First-principles data

a 6-atom W cluster on bare TiN(111), ending in Ti, lowest flat-lying form by DFT-PBEsol (remark: the slab's magnetism may be an artefact) => shortest W-W distance within the cluster 2.36 Å, shortest distance to a surface Ti atom 2.49 Å, net Bader charge on the cluster -3.22 e, net Hirshfeld spin moment on the cluster 0.0 μB, adhesion energy against the free cluster frozen in this shape (positive if bound) 20.54 eV